Computed values

formula; symmetry; theory; calculated least direct gap [eV]; experiment
Sr3NiO4; Pm-3m, no. 221; r²SCAN; 1.12; -
Ba2AlF7; P4/nmm, no. 129; HSE; 7.70; -
lithium fluoride; P63/mmc, no. 194; HSE; 11.53; LiF (Fm-3m): band gap = 14.2 eV (bulk)
manganese(I) chloride; I4/mmm, no. 139; r2SCAN+U+rVV10; 1.37; -
paraelectric barium aluminum oxide; -; HSE; 5.77; BaAl2O4 (P63): band gap = 5.8 eV (approximate)
CaZnOSe; P63mc; HSE; 3.24; -
BaSrAlO2(BO3); P4bm, no. 100; HSE; 4.90; -